Simulation summary

crystal & space group & functional & computed band gap [eV] & observed \\
\hline
Mg8TiSi3O16 & Pm & r2SCAN+rVV10 & 5.15 & - \\
CaPb2Te3 & Immm & DFT-HSE06 & 1.63 & - \\
LaGe & Cmcm & MS-PBEl & 0.00 & LaGe (Pnma): band gap 0 eV (metallic, no gap) \\
Ti5Fe4Ni & P4/mmm & DFT-HSE06 & 0.00 & - \\